compound, case, theory, remark, result
"InGaZnO4 (amorphous, surface OH: 6.9 nm⁻²)", "band of the umbrella of CH3 bonded to Ga (2 modes per cell) at the reacting site before the step O-GaMe2* + H2O → O-GaMe(OH)* + CH4 (earlier: GaMe3 binds at O-H and loses Me as CH4), 1.2 nm² cell", GGA-PBEsol, "not checked against measurements; one small patch, and a learned potential made the glass; noisy force constants; rough, from few k-points", "infrared intensity (per cell, summed over both in-plane directions) 15 km/mol"
"Si(100)-(2×1):H,NH2 (one of each per dimer, NH2 at the same end of every dimer in a row)", "band of the antisymmetric N-H stretch of weakly hydrogen-bonded NH2 bonded to Si (one mode per cell) at the reacting site after the step N-H* + MoO2Cl2 → N-MoO2Cl* + HCl, 1.2 nm² cell", rev-vdW-DF2, not checked against measurements; the product may have lower forms, "infrared intensity (per cell, field normal to the surface) 0.7 km/mol"
α-cristobalite SiO2(101) surface with 4.9 single silanol groups per nm², "band of the Si-O stretch of OH bonded to Si (mixed with the bend of OH bonded to Si; the lower in wavenumber of 2 such; one mode per cell) at the reacting site after the step Hf-O-H* + SiH3(NiPr2) → Hf-O-SiH3* + HNiPr2 (earlier: HfCl4 binds at O-H and loses Cl as HCl, then H2O replaces the grafted group's Cl with OH, releasing HCl (three times)), 1.6 nm² cell", rev-vdW-DF2, not checked against measurements; the product may have lower forms, "infrared intensity (per cell, field normal to the surface) 19 km/mol"
β-Si3N4(10-10) with 4.5 NH2/nm² and 4.5 NH/nm², "band of the Si-N stretch of NH2 bonded to Hf and Si (mixed with the wag of NH2 bonded to Si; 2 modes per cell) at the reacting site after the step N-H* + Hf(NMe2)4 → N-Hf(NMe2)3* + HNMe2, 1.3 nm² cell", rev-vdW-DF2, not checked against measurements; the product may have lower forms, "infrared intensity (per cell, field normal to the surface) 44 km/mol"
surface-hydroxylated α-Al2O3(0001) with bridge-bonded OH at an areal density of 15.3 nm⁻², "band of the O-H stretch of hydrogen-bonded OH bonded to two Al (the higher in wavenumber of 2 such; one mode per cell) at the reacting site after the step O-SiMe3* + AlMe3 → O-AlMe2* + SiMe4 (earlier: SiMe3(NMe2) binds at O-H and loses NMe2 as HNMe2), 1.4 nm² cell", r2SCAN+rVV10, not checked against measurements; the product may have lower forms, "infrared intensity (per cell, field normal to the surface) 74 km/mol"